Calculated properties

Compound, Method, Remark, Thermochemical threshold energy at 0 K [eV]
gas-phase dissociative ionization e⁻ + HfCl3(NEtMe) → HfCl3 + NEtMe⁺ (rearranged) + 2 e⁻, ωB97M-V//ωB97X-D3(BJ), not checked against measurements, 9.41